Computed values

Task: estimate the r2SCAN meta-GGA result for the (20-1) surface of Ag2PbO2 (C2/c) (ending in half a plane of PbO2 over 2 Ag, PbO2 and 2 Ag).
Answer: change in distance of the outermost Pb atoms from the slab midplane on relaxation -0.14 Å

Q: What does r2SCAN meta-GGA give for the Mg3In (10-10) surface (P6_3/mmc) (top layer 2 Mg, then MgIn)?
A: The change in distance of the outermost Mg atoms from the slab midplane on relaxation is -0.01 Å.

Task: estimate the r2SCAN+rVV10 result for the beta-SeO2 (010) surface (top layer O, then SeO).
Answer: change in distance of the outermost O atoms from the slab midplane on relaxation 0.12 Å

Q: What does r2SCAN+U give for the K2Ni(H2P2O7)2·2H2O (001) surface (P-1) (top layer O, then H, O and HO)?
A: The change in distance of the outermost O atoms from the slab midplane on relaxation is -0.02 Å.

Q: What does r2SCAN meta-GGA give for the (0001) surface of AgSbTeO6 (P-31c) (ending in half a plane of Ag over 3 O)?
A: The change in distance of the outermost Ag atoms from the slab midplane on relaxation is -0.47 Å.

Q: What does r2SCAN meta-GGA give for the (101) surface of Ta3Pd2 (I4/mmm) (ending in half a plane of Ta over Pd, Ta and Ta)?
A: The change in distance of the outermost Ta atoms from the slab midplane on relaxation is -0.21 Å.

Task: estimate the r2SCAN+rVV10 result for the Cd(H2PO3)2·H2O (20-1) surface (P-1) (top layer O (out of HO), then H (out of HO) and CdH2PO3).
Answer: change in distance of the outermost O atoms from the slab midplane on relaxation -0.48 Å

Task: estimate the r2SCAN meta-GGA result for the Sr2Al (20-1) surface (C2/m) (top layer Sr, then Sr).
Answer: change in distance of the outermost Sr atoms from the slab midplane on relaxation -0.30 Å

Task: estimate the r2SCAN meta-GGA result for the CdBeS2 (110) surface (I-42d) (top layer S, then CdBe).
Answer: change in distance of the outermost S atoms from the slab midplane on relaxation 0.08 Å

Task: estimate the r2SCAN+U+rVV10 result for the (10-10) surface of Cs3W2Cl9 (P63/mmc) (ending in half a plane of CsCl over 2 Cl, CsW, Cl, 2 Cl, Cl, CsW, 2 Cl, CsCl and 2 Cl).
Answer: change in distance of the outermost Cl atoms from the slab midplane on relaxation -0.01 Å and change in distance of the outermost Cs atoms from the slab midplane on relaxation -0.11 Å

Q: What does r2SCAN meta-GGA give for the Sc6AsS4 (001) surface (Cmcm) (top layer a half-occupied layer of Sc, then S and Sc)?
A: The change in distance of the outermost Sc atoms from the slab midplane on relaxation is -0.33 Å.

Task: estimate the r2SCAN meta-GGA result for the CdZnS2 (102) surface (I-42d) (top layer S, then Cd2Zn2S2).
Answer: change in distance of the outermost S atoms from the slab midplane on relaxation 0.12 Å